Computed values

crystal, space group, case, functional, result, experiment
indium aluminum nitride (In5AlN6), "P3m1, #156", "neutral Li interstitial defect, cell size N_atoms = 36", DFT (PBE), maximum host-atom displacement Δr_max 1.230 Å, -
cadmium silver mercury telluride (Cd3Ag2Hg10Te15), "P1, #1", long dopant–dopant distance, r2SCAN meta-GGA, minimum Ag–Ag separation 7.983 Å, -
Sr2MgB2S6, C2/m, -, DFT (PBEsol), calculated bandgap 1.50 eV, -
xenotime YPO4, I41/amd, -, r2SCAN meta-GGA, unit cell dimension a 6.904 Å; lattice parameter c 6.026 Å; calculated density 4.253 g/cm^3; average nearest-neighbour interatomic distance 1.670 Å; minimum distance between any two atoms 1.541 Å, "a = 6.89, c = 6.04 Å (xenotime, natural mineral), density 4.307 g/cm³ (xenotime (zircon type), 299 K, X-ray density, X-ray diffraction)"